1. ordered Mg0.5Cd0.5Zr3 (space group Cmmm): DFT (PBEsol) incompressibility 94 GPa
2. ordered Ge1.5Si3.5C (space group Cm), S_C defect (next to 2 Ge and 2 Si), 1/6 substitution: r2SCAN meta-GGA lattice constant a 12.08 Å, b lattice parameter 3.763 Å, lattice parameter c 10.21 Å, average nearest-neighbor distance at the 4-coordinate dopant site 2.384 Å, change in cell volume per atom 2.967 %
3. (0001)-oriented W5Nb2 surface (space group R-3m), slab thickness = 12.9 Å: optB88-vdW (remark: doubtful: it includes the strain energy of another functional's geometry) surface energy σ 3.56 J m⁻²
4. BiYMg2O6 (space group R3), W_Bi defect, 1/4 substitution: r2SCAN meta-GGA substitution energy -4.80 eV
5. InGaAs2 (space group Pmc21), neutral As vacancy (site 2 of 2), 32-atom cell, from the pure elements: MACE-MPA-0 (machine-learned potential) ΔEf 2.16 eV
6. MgPt5Al2 (space group I4/mmm), (100) surface, 4.0 Å film: HSE06 hybrid DFT density of states N(E) averaged over approximately EF ± 0.2 eV 0.322 states/eV per atom
7. ordered Cs0.5Rb0.5NaSe (space group P4mm), Na_Rb[0] defect, supercell of 24 atoms: AM05 calculated largest Eg near the Fermi energy 1.879 eV, calculated ε(lowest unoccupied) − ε(highest occupied) 1.879 eV
8. Ba2PtAs2 (space group C2/m): HSE06 hybrid DFT (remark: doubtful: it includes the strain energy of another functional's geometry) formation enthalpy -1.14 eV/atom